{"compound": "Y₂Pd₉Sb", "space_group": "P4/mmm, tetragonal", "method": "DFT-r2SCAN", "electrons per atom (filled shells, Y 4d)": 2.0, "band centre from the Fermi level (filled shells, Y 4d) [eV]": -2.89, "electrons per atom (filled shells, Pd 4d)": 9.3, "band centre from the Fermi level (filled shells, Pd 4d) [eV]": -2.81, "electrons per atom (filled shells, Sb 5s)": 1.6, "band centre from the Fermi level (filled shells, Sb 5s) [eV]": -9.95}
{"compound": "Y₃InC₃", "space_group": "Pmma, orthorhombic", "method": "DFT-r2SCAN", "mean interband ε2 from 800 to 2500 nm": 18}
{"compound": "Sr₆PbO₈", "space_group": "Fm3̄m, cubic", "method": "DFT-r2SCAN", "energy of formation [eV/atom]": -2.63}
{"compound": "La₅ScAg₆", "space_group": "Immm, orthorhombic", "method": "DFT-r2SCAN", "energy of formation [eV/atom]": -0.24}
{"compound": "LaScIr", "space_group": "P4/nmm", "method": "DFT-r2SCAN", "elastic constant (C11) [GPa]": 107, "elastic constant (C12) [GPa]": 63.9, "elastic constant (C13) [GPa]": 73.8, "elastic constant (C33) [GPa]": 129, "elastic constant (C44) [GPa]": -0.6, "elastic constant (C66) [GPa]": 22.9}
{"compound": "LaOs₄B₄", "space_group": "P4₂/n, tetragonal", "method": "DFT-r2SCAN", "states at the Fermi level per eV per atom of its element (La 5d)": 0.28, "states at the Fermi level per eV per atom of its element (La 4f)": 0.18, "states at the Fermi level per eV per atom of its element (Os 5d)": 1.13, "states at the Fermi level per eV per atom of its element (B 2p)": 0.18}
{"compound": "Sc₆RuAl₃", "space_group": "P2₁/m, monoclinic", "method": "DFT-r2SCAN", "field gradient Vzz (Ru) [×10²¹ V/m²]": -6.27, "field gradient's asymmetry (Ru)": 0.78, "quadrupole coupling size (Ru) [MHz]": 69.7, "highest NQR line (Ru) [MHz]": 19.1}
{"compound": "AgAu₇Ga₂Sb₂", "space_group": "I4/mmm, tetragonal", "method": "DFT-r2SCAN", "reflectance (450 nm) [%]": 72, "reflectance (550 nm) [%]": 80, "reflectance (633 nm) [%]": 80, "reflectance (650 nm) [%]": 80}
{"compound": "InOF (indium oxyfluoride)", "space_group": "Pmmn, orthorhombic", "method": "r2SCAN+rVV10", "electrons per atom (filled shells, In 5s)": 0.5, "band centre from the valence band top (filled shells, In 5s) [eV]": -4.93, "electrons per atom (filled shells, In 5p)": 0.6, "band centre from the valence band top (filled shells, In 5p) [eV]": -3.32, "electrons per atom (filled shells, O 2p)": 4.9, "band centre from the valence band top (filled shells, O 2p) [eV]": -1.77}
{"compound": "Mg2FeIr5B2", "space_group": "P4/mbm", "method": "DFT-r2SCAN", "volume [Å³/atom]": 12.8}
{"compound": "GdPdSb", "space_group": "P63mc", "method": "DFT-r2SCAN", "remark": "metallic, and in good metals electrons carry most of the heat", "bulk over shear modulus": 2.12, "longitudinal sound speed [km/s]": 4.00, "transverse sound speed [km/s]": 2.15, "mean sound speed [km/s]": 2.40, "Debye temperature [K]": 252, "minimum lattice thermal conductivity [W/(m K)]": 0.57}
{"compound": "Cs₃Ca₂PuCl₉", "space_group": "P3̄m1, trigonal", "method": "r2SCAN+rVV10", "energy above hull [meV/atom]": 20, "cohesive energy [eV/atom]": 4.04, "density [g/cm³]": 3.58, "formation energy with spin-orbit coupling [eV/atom]": -2.531}
{"compound": "AgRhSe₂", "space_group": "C2/m, monoclinic", "method": "DFT-r2SCAN", "energy of formation [eV/atom]": -0.35}
{"compound": "Ti10Al3Sb3", "space_group": "P-62m", "method": "DFT-r2SCAN", "quadrupole coupling size (Sb) [MHz]": 150, "highest NQR line (Sb) [MHz]": 40.4}
{"compound": "NaSmTiO4", "space_group": "P4/nmm", "method": "DFT-r2SCAN", "elastic constant (C11) [GPa]": 227, "elastic constant (C12) [GPa]": 56.0, "elastic constant (C13) [GPa]": 102, "elastic constant (C33) [GPa]": 166, "elastic constant (C44) [GPa]": 53.8, "elastic constant (C66) [GPa]": 76.5}
{"compound": "Hf4GaSi3", "space_group": "Pmm2", "method": "DFT-r2SCAN", "shear modulus [GPa]": 93.4, "Young's modulus [GPa]": 233, "Poisson ratio": 0.25, "density [g/cm³]": 10.4, "hydrostatic bulk modulus [GPa]": 152, "universal anisotropy index": 0.71}
{"compound": "Am2O(PO4)2", "space_group": "Cmce", "method": "DFT-r2SCAN", "net moment [μB/atom]": 0.00}
{"compound": "Ca₂Ag₃InAl₄", "space_group": "P4̄m2, tetragonal", "method": "DFT-r2SCAN", "electrons per atom (filled shells, Al 3p)": 2.6, "band centre from the Fermi level (filled shells, Al 3p) [eV]": -2.60}
{"compound": "Cs₃AgHg₂Cl₈", "space_group": "P3̄m1, trigonal", "method": "r2SCAN+rVV10 shifted to the HSE06 gap", "computed onset above band gap [eV]": 0.34, "onset of direct absorption at 10 per μm [eV]": 3.67, "direct absorption at 589 nm [per μm]": 0.00, "efficiency of an ideal solar cell 0.5 μm thick by direct absorption [%]": 4.0}
{"compound": "Ni₄B₂S₆O₂₅", "space_group": "P3̄, trigonal", "method": "r2SCAN+U shifted to the HSE06 gap", "refractive index at 589 nm (across c)": 1.68, "refractive index at 589 nm (along c)": 1.71}
{"compound": "MoCo₂Ni", "space_group": "I4/mmm, tetragonal", "method": "DFT-r2SCAN", "shear modulus [GPa]": 84.3, "Young's modulus [GPa]": 224, "Poisson ratio": 0.33, "density [g/cm³]": 9.40, "hydrostatic bulk modulus [GPa]": 222, "universal anisotropy index": 4.3}
{"compound": "MgP6N12H4", "space_group": "Cmce", "method": "DFT-r2SCAN", "hole mass (along c) [m_e]": 1.2, "hole mass (along a) [m_e]": 2.4, "hole mass (along b) [m_e]": 7.2}
{"compound": "ScMn₅Pt₆", "space_group": "Cmmm, orthorhombic", "method": "DFT-r2SCAN", "plasma frequency [eV]": 3.00, "rms Fermi velocity [×10⁵ m/s]": 4.60, "resistivity times mean free path [×10⁻¹⁶ Ω m²]": 26.9, "lowest plasma frequency [eV]": 2.03, "highest plasma frequency [eV]": 4.00, "resistivity times mean free path along best axis [×10⁻¹⁶ Ω m²]": 14.3}
{"compound": "NaHgGaF₆", "space_group": "P3̄1c, trigonal", "method": "DFT-HSE06", "computed band gap [eV]": 5.00}